Simulation summary

Within LAK on r2SCAN geometries, an O atom (bonded to 4 Ga at 1.85 to 2.13 Å) (the higher in coupling of 2 such) in amorphous Ga-Zn oxide (Ga:Zn = 5:1) (defect-free, quenched sample 8) (remark: such values missed their lab check; a learned potential made the glass) is found to have an oxygen-17 quadrupolar coupling C_Q of 2.17 MHz.
Within HSE06 on r2SCAN geometries, an O atom (bonded to 1 In, 1 Ga and 2 Zn; 3.37 Å from the defect) at an O vacancy holding one H (charge +1; as H on metal; the missing O was bonded to 1 In, 1 Ga and 1 Zn; nearest metals In at 1.7 Å, Zn at 2.1 Å, Ga at 2.4 Å, In at 3.2 Å and In at 3.4 Å) in In-Ga-Zn oxide (amorphous, 2:3:1 metal atomic ratio) (remark: such values missed their lab check; a learned potential made the glass; includes a lasting rearrangement of the glass; the sign means little, as η is near 1) is found to have an oxygen-17 quadrupolar coupling C_Q of -2.37 MHz.
Within LAK on r2SCAN geometries, an O atom (bonded to 4 Ga; to 3 Ga without the defect; 3.81 Å from the defect) at an O vacancy holding two H (charge 0; as two H on metals; the missing O was bonded to 3 Ga; nearest metals Ga at 2.0 Å, Ga at 2.1 Å, Ga at 2.5 Å, Ga at 3.4 Å and In at 3.5 Å) in a-InGaO (In:Ga = 1:5) (remark: such values missed their lab check; a learned potential made the glass) is found to have an oxygen-17 quadrupolar coupling C_Q of 2.74 MHz.
Within r²SCAN, an O atom (bonded to 3 Ga; 3.05 Å from the defect) at an O vacancy holding one H (charge -1; as H on metal; the missing O was bonded to 2 Ga; nearest metals Ga at 1.9 Å, Ga at 2.3 Å, Zn at 2.6 Å, Ga at 2.9 Å and Zn at 3.0 Å) in In-Ga-Zn oxide (amorphous, 1:4:1 metal atomic ratio) (remark: such values missed their lab check; a learned potential made the glass; metals trap two of the electrons, and in HSE06 such forms are almost never as stable as charge +1; the sign means little, as η is near 1) is found to have an oxygen-17 quadrupolar coupling C_Q of 3.30 MHz and an asymmetry parameter η of the electric field gradient tensor of 0.95.
Within r²SCAN, an O atom (bonded to 3 In; 3.20 Å from the defect) at interstitial H (charge +1; as a hydroxyl; nearest metals In at 2.5 Å, In at 2.5 Å, In at 2.6 Å, In at 3.1 Å and Ga at 3.3 Å) in amorphous In-Ga-Zn oxide (In:Ga:Zn = 3:2:1) (remark: such values missed their lab check; a learned potential made the glass; the sign means little, as η is near 1) is found to have an oxygen-17 quadrupolar coupling C_Q of 4.31 MHz and an asymmetry parameter η of the electric field gradient tensor of 0.93.
Within LAK on r2SCAN geometries, an O atom (bonded to 2 Ga and 1 Zn at 1.82 to 1.98 Å) (the higher in coupling of 2 such) in a-GaZnO (Ga:Zn = 2:1) (defect-free, melt-quenched sample 3) (remark: such values missed their lab check; a learned potential made the glass) is found to have an oxygen-17 quadrupolar coupling C_Q of 4.90 MHz.
An O atom (bonded to 2 In and 2 Ga; 3.48 Å from the defect) at an O vacancy holding one H (charge -1; as H on metal; the missing O was bonded to 2 In and 2 Ga; nearest metals In at 1.6 Å, In at 2.0 Å, Ga at 2.2 Å, Ga at 3.0 Å and Ga at 3.3 Å) in amorphous In-Ga oxide (In:Ga = 2:1) was studied in LAK on r2SCAN geometries (remark: such values missed their lab check; a learned potential made the glass; it may ionize in a larger cell; metals trap two of the electrons, and in HSE06 such forms are almost never as stable as charge +1; includes a lasting rearrangement of the glass), where its oxygen-17 quadrupolar coupling C_Q equals -2.71 MHz.
Within r²SCAN, an O atom (bonded to 4 In; 3.43 Å from the defect) at an O vacancy (charge 0; the missing O was bonded to 4 In; nearest metals In at 1.7 Å, In at 2.4 Å, In at 2.5 Å, In at 2.8 Å and Zn at 3.7 Å) in amorphous In-Zn oxide (In:Zn = 2:1) (remark: such values missed their lab check; a learned potential made the glass; includes a lasting rearrangement of the glass) is found to have an oxygen-17 quadrupolar coupling C_Q of -2.76 MHz and an asymmetry parameter η of the electric field gradient tensor of 0.85.
An O atom (bonded to 3 In at 2.08 to 2.14 Å) in amorphous In-Ga-Zn oxide (In:Ga:Zn = 2:1:3) (defect-free, quenched sample 4) was studied in r2SCAN with semicore states (remark: such values missed their lab check; a learned potential made the glass), where its oxygen-17 quadrupolar coupling C_Q equals 5.34 MHz.
An O atom (bonded to 1 In, 1 Ga and 1 Zn; 3.81 Å from the defect) at an O vacancy with one H 2.7 Å away (charge -1; as H on metal; the missing O was bonded to 1 In and 3 Zn; the metals nearest to the vacant site are In at 1.4 Å, Zn at 2.2 Å, Zn at 2.4 Å, Zn at 3.0 Å and In at 3.2 Å) in a-InGaZnO4 was studied in HSE06 on r2SCAN geometries (remark: such values missed their lab check; a learned potential made the glass; metals trap two of the electrons, and in HSE06 such forms are almost never as stable as charge +1; includes a lasting rearrangement of the glass; the sign means little, as η is near 1), where its oxygen-17 quadrupolar coupling C_Q equals 4.51 MHz.
Within HSE06 on r2SCAN geometries, an O atom (bonded to 2 Ga and 1 Zn; 3.82 Å from the defect) at interstitial H (charge +1; as a hydroxyl; nearest metals Zn at 2.3 Å, Zn at 2.4 Å, Zn at 2.4 Å, Zn at 2.6 Å and Ga at 3.6 Å) in a-GaZnO (Ga:Zn = 1:1) (remark: such values missed their lab check; a learned potential made the glass) is found to have an oxygen-17 quadrupolar coupling C_Q of 5.32 MHz.
An O atom (bonded to 4 In; 3.40 Å from the defect) at interstitial H (charge -1; as H on metal; nearest metals In at 1.7 Å, In at 2.5 Å, In at 3.1 Å, In at 3.3 Å and In at 3.4 Å) in a-InZnO (In:Zn = 5:1) was studied in r²SCAN (remark: such values missed their lab check; a learned potential made the glass; usually not the lowest form at this charge; includes a lasting rearrangement of the glass), where its oxygen-17 quadrupolar coupling C_Q equals 2.80 MHz and its asymmetry parameter η of the electric field gradient tensor equals 0.30.